{"compound": "Al2CuAgSe4", "space_group": "I-4", "method": "PET-MAD-S 1.6+D3(BJ) (machine-learned potential)", "shear modulus (Hill average) [GPa]": 21.61, "Young's modulus (Hill average) [GPa]": 58.26, "elastic constant C11 [GPa]": 82.67, "elastic constant C12 [GPa]": 55.26, "elastic constant C13 [GPa]": 54.99, "elastic constant C33 [GPa]": 79.72}
{"compound": "Al3P2As", "space_group": "I-4m2", "system": "ε_biax = +1.5% in the (001) plane", "method": "PBEsol", "remark": "without LO-TO splitting", "top optical phonon [cm⁻¹]": 425}